Computed values

Calculations on ordered Ta<sub>0.5</sub>Nb<sub>0.5</sub>N (space group Pm) (+2% biaxial strain in (001), no Poisson relaxation) with PBE yield a D(E) averaged from about 0.4 eV below to about 0.4 eV above E<sub>F</sub> of 0.085 states/eV per atom, a strain energy per atom of 21.02 meV atom⁻¹ and a mean in-plane stress σ<sub>∥</sub> (positive = tensile) of 15.02 GPa.
Calculations on Hf<sub>2</sub>NbTiO<sub>8</sub> (space group P-42m) (+1.6% axial strain along [001] at fixed cross-section) with PBE (remark: doubtful) yield a D(E) averaged from about 0.4 eV below to about 0.4 eV above E<sub>F</sub> of 0.204 states/eV per atom and a spin polarization near the Fermi level of 48.80 %.
Calculations on Nb<sub>4</sub>Al<sub>3</sub>C<sub>6</sub> (space group P6<sub>3</sub>/mmc) (lattice fixed to that of Zr<sub>4</sub>Al<sub>3</sub>C<sub>6</sub>) with revTPSS yield a D(E) averaged from about 0.4 eV below to about 0.4 eV above E<sub>F</sub> of 0.249 states/eV per atom.
With PBE, we obtain for ordered Ta<sub>0.25</sub>Nb<sub>0.75</sub>O<sub>2</sub> (space group Cmmm) (+2% biaxial strain in (001), no Poisson relaxation) a D(E) averaged from about 0.4 eV below to about 0.4 eV above E<sub>F</sub> of 0.468 states/eV per atom and a mean in-plane stress σ<sub>∥</sub> (positive = tensile) of 9.814 GPa.
Calculations on Nb<sub>4</sub>AlC<sub>3</sub> MAX phase with LDA yield a D(E) averaged from about 0.4 eV below to about 0.4 eV above E<sub>F</sub> of 0.296 states/eV per atom.
With revPBE, we obtain for ScZn<sub>2</sub> (space group I4<sub>1</sub>/amd) a D(E) averaged from about 0.4 eV below to about 0.4 eV above E<sub>F</sub> of 0.643 states/eV per atom.
Calculations on ordered Si<sub>3.5</sub>Ge<sub>0.5</sub>C<sub>3</sub> (space group R3m) (P = 6 GPa) with r2SCAN+rVV10 yield a D(E) averaged from about 0.4 eV below to about 0.4 eV above E<sub>F</sub> of 0.110 states/eV per atom.
Calculations on Hf<sub>3</sub>C<sub>2</sub>N (space group C2/m) (+2.25% biaxial strain in (010), no Poisson relaxation) with PBEsol yield a D(E) averaged from about 0.4 eV below to about 0.4 eV above E<sub>F</sub> of 0.200 states/eV per atom, a strain energy per atom of 23.59 meV atom⁻¹ and a mean in-plane stress σ<sub>∥</sub> (positive = tensile) of 13.49 GPa.
With r²SCAN, we obtain for Ni8GeSi3 (space group Imm2) (at 4 GPa) a D(E) averaged from about 0.4 eV below to about 0.4 eV above E<sub>F</sub> of 0.480 states/eV per atom.
Calculations on NbSeS (space group P-6m2) with PBE+D3(BJ) (remark: doubtful) yield a D(E) averaged from about 0.4 eV below to about 0.4 eV above E<sub>F</sub> of 0.692 states/eV per atom.
Calculations on Sc<sub>3</sub>Co<sub>2</sub>Ge<sub>3</sub> (space group Cmcm) ((001) plane strained biaxially by +2%) with optB86b-vdW yield a D(E) averaged from about 0.4 eV below to about 0.4 eV above E<sub>F</sub> of 0.710 states/eV per atom.
With PBEsol, we obtain for Ti<sub>2</sub>NbCo<sub>4</sub>Al<sub>5</sub> (space group Pm) (-2.25% biaxial strain in (100), no Poisson relaxation) a D(E) averaged from about 0.4 eV below to about 0.4 eV above E<sub>F</sub> of 0.750 states/eV per atom, a strain energy per atom of 16.58 meV atom⁻¹ and a mean in-plane stress σ<sub>∥</sub> (positive = tensile) of -9.390 GPa.
With LDA, we obtain for CoNi<sub>3</sub>Si<sub>8</sub> (space group R-3m) (shear strain of +2.25% between the [1-100] and [11-20] directions) a D(E) averaged from about 0.4 eV below to about 0.4 eV above E<sub>F</sub> of 0.206 states/eV per atom, a strain energy per atom of 1.686 meV atom⁻¹ and a stress in shear of 1.955 GPa.
Calculations on Fe<sub>2</sub>CoNiB<sub>4</sub> (space group Pm) (shear strain of +5.4% between the [001] and [010] directions) with revTPSS yield a D(E) averaged from about 0.4 eV below to about 0.4 eV above E<sub>F</sub> of 0.519 states/eV per atom, a spin polarization near the Fermi level of -33.11 %, a largest atomic spin magnetic moment of 0.922 Bohr magnetons, a strain energy per atom of 15.16 meV atom⁻¹ and a stress in shear of 11.69 GPa.
Calculations on WMo2SnSe8 (space group P-6m2) with GFN1-xTB (tight binding) (remark: doubtful: it relaxed to a cell whose proportions differ from the given one's by over 8%) yield a D(E) averaged from about 0.4 eV below to about 0.4 eV above E<sub>F</sub> of 0.170 states/eV per atom.
With PBE, we obtain for SnFe<sub>3</sub>Ge<sub>2</sub> (space group P-6m2) (AFM, alternating (0001) planes) a D(E) averaged from about 0.4 eV below to about 0.4 eV above E<sub>F</sub> of 0.757 states/eV per atom and a largest atomic spin magnetic moment of 1.564 Bohr magnetons.
Calculations on ordered W<sub>0.5</sub>Mo<sub>0.5</sub>N (space group P3m1) with revPBE yield a D(E) averaged from about 0.4 eV below to about 0.4 eV above E<sub>F</sub> of 0.396 states/eV per atom.
With MS2, we obtain for ordered Hf<sub>0.625</sub>Ti<sub>0.375</sub>N (space group C2/m) (shear strain of +5.4% between the [010] and [001] directions) a D(E) averaged from about 0.4 eV below to about 0.4 eV above E<sub>F</sub> of 0.351 states/eV per atom.
With PBEsol, we obtain for NbWCr<sub>2</sub>N<sub>2</sub> (space group P4/nmm) a D(E) averaged from about 0.4 eV below to about 0.4 eV above E<sub>F</sub> of 0.429 states/eV per atom.
Calculations on Chevrel-type LuMo<sub>6</sub>S<sub>8</sub> ((0001) plane strained biaxially by +1.2%) with PBEsol (remark: doubtful) yield a D(E) averaged from about 0.4 eV below to about 0.4 eV above E<sub>F</sub> of 0.275 states/eV per atom.
With PBE, we obtain for HfV<sub>2</sub>TiSi<sub>8</sub> (space group Cm) a D(E) averaged from about 0.4 eV below to about 0.4 eV above E<sub>F</sub> of 0.466 states/eV per atom.
Calculations on Ba<sub>2</sub>AuInCl<sub>8</sub> (space group P4mm) (P = 1 GPa) with PBE+D4 (remark: doubtful) yield a D(E) averaged from about 0.4 eV below to about 0.4 eV above E<sub>F</sub> of 0.124 states/eV per atom.
With PBE, we obtain for TaC (space group P3m1) (at 6 GPa) a D(E) averaged from about 0.4 eV below to about 0.4 eV above E<sub>F</sub> of 0.388 states/eV per atom.
Calculations on Al<sub>3</sub>B<sub>3</sub>N<sub>4</sub>P<sub>2</sub> (space group Amm2) with PBE+D3(BJ) (remark: doubtful: the average over energy may be far from the value at the Fermi level itself, and can even change the other way) yield a D(E) averaged from about 0.4 eV below to about 0.4 eV above E<sub>F</sub> of 0.104 states/eV per atom.